{"compound": "AgPtCu4", "space_group": "F-43m", "method": "PET-OMAD-S (machine-learned potential)", "heat of formation [eV atom⁻¹]": 0.00}
{"compound": "intermetallic PdAu2AgIn", "space_group": "P3m1", "method": "DFT (PBEsol)", "remark": "without LO-TO splitting", "highest optical phonon frequency at Γ [cm^-1]": 176}
{"compound": "aluminum indium antimonide AlIn3Sb4", "space_group": "P-43m", "method": "PET-MAD-S 1.6+D3(BJ) (machine-learned potential)", "mixing enthalpy with respect to F-43m InSb and F-43m AlSb [meV per atom]": 9.107}
{"compound": "intermetallic HfPtZn", "space_group": "Cmcm", "method": "rMS-RPBEl", "near-Fermi-level density of states (DOS, window half-width ≈ 0.2 eV) [states/eV per atom]": 0.410}
{"compound": "CSi2", "space_group": "I41/amd", "method": "DFT-LDA", "heat of formation [eV atom⁻¹]": 0.17}
{"compound": "magnesium zinc oxide MgZnO2", "space_group": "P-6m2", "method": "PET-MAD-S 1.6 (machine-learned potential)", "average volume per atom [Å³ per atom]": 11.1}
{"compound": "cesium sodium cadmium fluoride Cs2NaCdF6", "space_group": "Fm-3m", "system": "ε_biax = +1.2% in the (001) plane", "method": "DFT (r2SCAN)", "remark": "without LO-TO splitting", "highest optical phonon frequency at Γ [cm^-1]": 399}
{"compound": "F8MgO2TaV", "space_group": "Cm", "method": "PET-OMat-S+D3(BJ) (machine-learned potential)", "lowest q = 0 optical phonon frequency ν_opt (minus sign if imaginary) [cm^-1]": 52.69}
{"compound": "intermetallic TaW2Ru", "space_group": "F-43m", "method": "DFT-LDA", "average volume per atom [Å³ per atom]": 15.3}
{"compound": "BeHg4S4Te", "space_group": "Imm2", "method": "DFT (r2SCAN)", "heat of formation [eV atom⁻¹]": -0.32}
{"compound": "lithium yttrium sulfide LiYS2", "space_group": "I-42d", "method": "EV93", "relative permittivity εr (electronic contribution, averaged over directions)": 3.964, "long-wavelength index of refraction (isotropic average)": 1.991, "Δn (ne − no)": 0.056}
{"compound": "MgSiO3 post-perovskite", "space_group": "Cmcm", "method": "r²SCAN+D3(BJ)", "computed minimum direct band gap [eV]": 6.169, "experimental value": "MgSiO3 (enstatite, Pbca): band gap = 8.8 eV (300 K, normal-incidence specular reflectance)"}
{"compound": "RbNa2Ce3S6", "space_group": "C2/m", "method": "PET-OMat-S (machine-learned potential)", "compression modulus [GPa]": 36}
{"compound": "GaAt3", "space_group": "C2/m", "method": "HSE06+D3(BJ)", "computed band gap [eV]": 1.04}
{"compound": "MgO", "space_group": "Pm-3n", "method": "DFT (PBEsol)", "computed minimum direct band gap [eV]": 2.838, "experimental value": "MgO (rock-salt, Fm-3m): band gap = 7.8 eV (approximate)"}
{"compound": "intermetallic HfPdAgCd", "space_group": "F-43m", "method": "PET-OMat-S (machine-learned potential)", "remark": "without LO-TO splitting", "highest optical phonon frequency at Γ [cm^-1]": 144}
{"compound": "ZnPbSn2Te4", "space_group": "P2/m", "method": "DFT (PBEsol)", "average volume per atom [Å³ per atom]": 29.5}
{"compound": "zirconium platinum silicide Zr2PtSi2", "space_group": "Immm", "method": "DFT (PBEsol)", "heat of formation [eV atom⁻¹]": -1.12}
{"compound": "Ca2ZnNi2", "space_group": "Immm", "system": "+1.6% biaxial strain in the (100) plane, other dimensions held", "method": "MS2", "near-Fermi-level density of states (DOS, window half-width ≈ 0.2 eV) [states/eV per atom]": 0.502}
{"compound": "lithium potassium tungstate", "space_group": "I-4", "method": "vdW-DF3-opt2", "CBM effective mass [m_0]": 2.18}
{"compound": "CdSeTe2Zn2", "space_group": "P3m1", "method": "Stillinger-Weber (force field)", "c44 [GPa]": 23.82, "polycrystalline Poisson's ratio ν (Hill average)": 0.314, "polycrystalline longitudinal elastic wave velocity vl [km s⁻¹]": 3.903, "polycrystalline shear wave velocity [km s⁻¹]": 2.033, "θD^el [K]": 222.9}
{"compound": "titanium tantalum vanadium carbide Ti4TaV3C4", "space_group": "R3m", "method": "PET-OMAD-S (machine-learned potential)", "lowest q = 0 optical phonon frequency ν_opt (minus sign if imaginary) [cm^-1]": 156.7}
{"compound": "ZnHOF", "space_group": "R3m", "system": "started as R3m", "method": "evGW0@r²SCAN", "computed minimum direct band gap [eV]": 6.610}
{"compound": "LiY2Ag", "space_group": "P4/mmm", "method": "PET-MAD-S 1.6 (machine-learned potential)", "heat of formation [eV atom⁻¹]": -0.13}